Computed values

Ti6MoCu intermetallic (I4/mmm) / EAM (force field) (remark: doubtful: it relaxed to a cell whose proportions differ from the given one's by over 8%) / K0 120 GPa
Ni6TiSi2Ge2 (Amm2) / MACE-MPA-0 (machine-learned potential) / K0 164 GPa
HfCo6Si6 (P6/mmm) / PET-OMat-S (machine-learned potential) / K0 206 GPa
Pb2MgS2Se (P3m1) / DFT (PBEsol) / K0 62 GPa
niobium tin sulfide NbSn2S6 (P-31m) / rVV10 / K0 36 GPa
strontium titanium oxide SrTiO3 (R3m) / SevenNet-l3i5 (machine-learned potential) / K0 120 GPa [measured: SrTiO3 (cubic perovskite, Pm-3m): bulk modulus 174.2 GPa (calculated from measured elastic constants)]
Sn2TaS4Se2 (Cm) / rVV10 / K0 31 GPa
Ba2Sr2S3O (I4/mmm) / MACE-MPA-0+D3(BJ) (machine-learned potential) / K0 45 GPa